First-principles data

NaPrTe2 (space group R-3m) was studied in HSE, where its Heyd–Scuseria–Ernzerhof (HSE06) bulk modulus B equals 28 GPa, its shear modulus (HSE06) equals 17 GPa and its HSE06 Young's modulus equals 43 GPa.

Within HSE, NaGa(SO4)2 (space group C2/m) is found to have a Heyd–Scuseria–Ernzerhof (HSE06) bulk modulus B of 42 GPa, a shear modulus (HSE06) of 30 GPa and a HSE06 Young's modulus of 72 GPa.

Within HSE, orthorhombic In2Te2S (space group Imm2, orthorhombic) is found to have a Heyd–Scuseria–Ernzerhof (HSE06) bulk modulus B of 17 GPa, a shear modulus (HSE06) of 11 GPa and a HSE06 Young's modulus of 28 GPa.

Within HSE, trigonal AlGeO3 (space group P-31m, trigonal) is found to have a Heyd–Scuseria–Ernzerhof (HSE06) bulk modulus B of 147.5 GPa, a shear modulus (HSE06) of 78 GPa and a HSE06 Young's modulus of 200 GPa.

Within HSE, D022 tantalum trialuminide (space group I4/mmm, tetragonal) is found to have a Heyd–Scuseria–Ernzerhof (HSE06) bulk modulus B of 142 GPa, a shear modulus (HSE06) of 116 GPa and a HSE06 Young's modulus of 273 GPa.

Within HSE06+D3, monoclinic AgCuCdSiS4 (space group Pc, monoclinic) is found to have a Heyd–Scuseria–Ernzerhof (HSE06) bulk modulus B of 75 GPa, a shear modulus (HSE06) of 22 GPa, a HSE06 Young's modulus of 61 GPa, an average speed of sound of 2.494 km/s and a minimum shear modulus of 18.4 GPa.

antiperovskite Sr3BiN was studied in HSE, where its Heyd–Scuseria–Ernzerhof (HSE06) bulk modulus B equals 47.1 GPa, its shear modulus (HSE06) equals 40 GPa and its HSE06 Young's modulus equals 93 GPa.

tetragonal Cu2GaBO4 (space group I-4, tetragonal) was studied in HSE, where its Heyd–Scuseria–Ernzerhof (HSE06) bulk modulus B equals 164 GPa, its shear modulus (HSE06) equals 38 GPa and its HSE06 Young's modulus equals 106 GPa.

Within HSE, rhombohedral Na4BaSb2 (space group R-3m, rhombohedral) is found to have a Heyd–Scuseria–Ernzerhof (HSE06) bulk modulus B of 24.1 GPa, a shear modulus (HSE06) of 16 GPa and a HSE06 Young's modulus of 40 GPa.

rhombohedral ScAl2CON (space group R3m, rhombohedral) was studied in HSE, where its Heyd–Scuseria–Ernzerhof (HSE06) bulk modulus B equals 194.9 GPa, its shear modulus (HSE06) equals 134 GPa and its HSE06 Young's modulus equals 327 GPa.

orthorhombic BaMn2O3 (space group Immm, orthorhombic) was studied in HSE, where its Heyd–Scuseria–Ernzerhof (HSE06) bulk modulus B equals 111.5 GPa, its shear modulus (HSE06) equals 51 GPa and its HSE06 Young's modulus equals 132 GPa.

Within HSE06+D3, Cd2TeSe (space group P-4m2) is found to have a Heyd–Scuseria–Ernzerhof (HSE06) bulk modulus B of 51 GPa, a shear modulus (HSE06) of 14 GPa, a HSE06 Young's modulus of 39 GPa, an average speed of sound of 1.763 km/s and a minimum shear modulus of 8.2 GPa.

Within HSE, tetragonal ZnIn2SnSb4 (space group I-42m, tetragonal) is found to have a Heyd–Scuseria–Ernzerhof (HSE06) bulk modulus B of 45 GPa, a shear modulus (HSE06) of 25 GPa and a HSE06 Young's modulus of 64 GPa.

tetragonal CuZn2GaTe4 (space group I-4, tetragonal) was studied in HSE06+D3, where its Heyd–Scuseria–Ernzerhof (HSE06) bulk modulus B equals 58 GPa, its shear modulus (HSE06) equals 26 GPa, its HSE06 Young's modulus equals 69 GPa, its average speed of sound equals 2.343 km/s and its minimum shear modulus equals 16.6 GPa.

Within HSE, monoclinic Cu2Ga2Te3S (space group C2, monoclinic) is found to have a Heyd–Scuseria–Ernzerhof (HSE06) bulk modulus B of 56.7 GPa, a shear modulus (HSE06) of 29 GPa and a HSE06 Young's modulus of 74 GPa.

orthorhombic Sr2Cu2O5 (space group Pna21, orthorhombic) was studied in HSE, where its Heyd–Scuseria–Ernzerhof (HSE06) bulk modulus B equals 64 GPa, its shear modulus (HSE06) equals 32 GPa and its HSE06 Young's modulus equals 81 GPa.